Calculated properties

the second transition state in the aqueous oxidation of the Si-Ge bond of SiH(GeH3)(OH)-GeH3 (a cluster model of SiGe) by HO2⁻ (3 further explicit waters, etchant at 1 mol/L, multistep oxidation; at this point: Ge-O forms, Si-Ge breaks, O-O breaks and H transfer) was studied in ωB97M-V/SMD//B3LYP-D4, where its bond order (Wiberg) of the Si–Ge linkage to the departing fragment equals 0.59, its IAO atomic charge at the Si centre equals 1.02 e and its IAO charge q(Ge) of the leaving atom equals 0.06 e. Within B3LYP-D4/C-PCM with 12 explicit outer waters, [Cr(NH3)2(OH)(H2O)3]²⁺ dissolved in water (octahedral quartet, three unpaired electrons) is found to have a mean length of the Cr–ammine bonds of 2.075 Å, a mean chromium–oxygen distance for coordinated OH⁻ of 1.923 Å, an average chromium–water bond length of 2.043 Å, a number of hydrogen bonds donated to outer-sphere water molecules of 10 and a total number of HBs accepted from the outer solvating waters of 4.